Computed values

[HSE06 hybrid DFT] silver gallium telluride (AgGaTe₂) in P-4m2: theoretical band gap = 0.6 eV; vs measured: AgGaTe2 (chalcopyrite, I-42d): band gap 1.32 eV (298 K, direct)
[HSE06 hybrid DFT] NaTa(BO₃)₂ in R-3: theoretical band gap = 5.7 eV